First-principles data

crystal, space group, system, functional, remark, result
Fe7Pt, "Im-3m, cubic", "N(i)[0] center, cell size N_atoms = 32", GAM, -, N(E) within ~0.4 eV of E_F 0.641 states/eV per atom; spin polarisation in the vicinity of the Fermi level -51.52 %; total spin moment m_s of the cell 80.79 μB; largest on-site spin moment 2.877 μB
Hf2S2SeTe, "Pm, monoclinic", -, LDA, doubtful: it includes the strain energy of another functional's geometry, formation energy -1.36 eV/atom
Zr2PdGe2, "P4/mbm, tetragonal", "Ge(Pd)[0] center, pure-element reservoirs, 30-atom supercell", HSE06, doubtful: it includes the strain energy of another functional's geometry, energy of formation 2.41 eV
α-TeVO4, P21/c, "(001) surface, 18.1 Å film", r²SCAN+rVV10, -, CBM depth below vacuum 4.47 eV